DFT results

With HSE06 hybrid DFT, we obtain for HfZrGeTiO8 (space group I-4, #82) a calculated widest gap in the density of states around EF of 4.930 eV and a calculated gap between the highest occupied and lowest unoccupied levels of 4.930 eV.
Calculations on Sb substituting for Pb in rock-salt PbTe (space group Fm-3m) (1 in 16) with DFT-LDA (remark: doubtful) yield a substitutional energy of 1.0 eV.